Calculated properties

At the r2SCAN meta-GGA level, Ba<sub>2</sub>MoO<sub>6</sub>Sr (Fm-3m, #225) shows a calculated band gap of 2.5 eV.